DFT results

## thermal-mode ALD Rh on Rh(211) (precursor: Rh(CH₂CHCH₂)₃, co-reactant: H₂), doses: 10 Pa for 2 s then 100 Pa for 10 s, with 5 s purges
a mean-field microkinetic model on rev-vdW-DF2 (worse than guessing on published processes) results
remark: this model missed its lab check; every site acts as a step edge in the model; the precursor already loosens a ligand as it lands; the model has no sink for the precursor's carbon, so any that stays limits growth; self-limited growth
net Rh GPC at 100 °C: 0.74 atoms/nm²
net Rh GPC at 300 °C: 1.6 atoms/nm²
net Rh GPC at 400 °C: 1.6 atoms/nm²